First-principles data

Calculations on an N atom (bonded to 2 H and N; donating an H bond to F) of intact adsorbed N2H4 on Si(100)-(2×1), with one F on each dimer atom (coverage 0.85 per nm²) with r²SCAN ΔSCF on r²SCAN+rVV10 geometries yield a core-level N 1s binding energy (from the vacuum level of the adsorbate-free surface, calibrated to one measured line) of 406.40 eV.

Calculations on the reaction Si-Si + HF → Si-F + H-Si of one molecule with one Si-Si bond in non-crystalline SiOₓ of composition x = 1.5 (Si44O66 cell) (single reaction site chosen for low ETS, 2.42 Å bond, first shell of attacked Si: 2 O and 2 Si, of leaving Si: 2 O and 2 Si, θ at the leaving atom = 101°, 105° and 125° relative to the bond) with PBE0-D3(BJ) on r²SCAN+rVV10 geometries (remark: barely checked against measurements; the glass is a bond-switching model; other bonds change too; probably about 0.2 eV too low, to judge by coupled cluster on molecules) yield a transition-state energy (relative to the free gas and the empty glass) of 0.89 eV and an activation barrier (from the molecule's lowest state beside the bond) of 1.23 eV.